Calculated properties

rev-vdW-DF2 predicts that solid Cd(Me)2 (molecular crystal, space group P21/c, 4 formula units per primitive cell) (remark: this method missed its lab check on differences between like compounds; probably too high, as the crystal has no thermal expansion or disorder) has a molar sublimation entropy Δ_subS_m(298 K, 1 bar) of 151 J/(mol K).

rev-vdW-DF2 gives the sublimation 2 InBr3(s) → In2Br6(g) (layered structure, space group C2/m, 2 formula units per primitive cell) (remark: this method missed its lab check on differences between like compounds; probably too high, as the crystal has no thermal expansion or disorder; the volume may be wrong, to judge by measurements) a molar sublimation entropy Δ_subS_m(298 K, 1 bar) of 254 J/(mol K).